compound & system & functional & density of electronic states g(E) within roughly 0.2 eV on either side of the Fermi level [states/eV per atom] & spin polarization near the Fermi level [%] & maximum local spin moment [μB] \\
\hline
Ni5Al & (010) film, about 11 Å thick ({110} on the underlying cubic axes), with Pt for the outermost Ni & r²SCAN & 0.795 & -56.38 & 0.663 \\